Calculated properties

RbY2CuS4 (Cmcm) by DFT (PBE) (remark: doubtful: it includes the strain energy of another functional's geometry) => formation energy from the elements -1.68 eV atom⁻¹
Pb5STe4 (I4/mmm) by DFT (PBEsol) (remark: doubtful: it includes the strain energy of another functional's geometry) => formation energy from the elements -0.36 eV atom⁻¹
YSc4InN6 (No. 12) by rSCAN (remark: doubtful: it includes the strain energy of another functional's geometry) => formation energy from the elements -1.74 eV atom⁻¹
KBiTi2Se6 (No. 123) by DFT (PBEsol) (remark: doubtful: it includes the strain energy of another functional's geometry) => formation energy from the elements -0.78 eV atom⁻¹